Computed values

Within r2SCAN+rVV10, AuAlBr5 in C2/c is found to have an unscreened free-carrier plasma energy ħω_p of 1.74 eV, a lowest unscreened intraband plasma energy over electric-field directions of 0.08 eV, a ħω of the lowest plasmon of 2.03 eV, a transparency bandwidth above the plasmon resonance of 0.00 eV, an absorptance averaged over the solar spectrum in the opaque limit of 77 % and a daylight transmittance of a 10 nm film of 93 %.

CdYbGe in P-62m, #189 was studied in HSE06 hybrid DFT, where its calculated bandgap energy equals 0.00 eV.

Within r2SCAN meta-GGA, the 99Ru Mössbauer resonance in PdRuLiSi in F-43m, #216 is found to have an isomer shift at Ru nuclei with respect to a metallic Ru absorber of -0.52 mm/s and an eQV_zz(Ru) of 0.00 mm/s.

Within HSE06 hybrid DFT, VZnO$_{3}$ in Pnma, #62 is found to have a magnitude of the largest V magnetic moment within atomic spheres of 0.79 Bohr magnetons.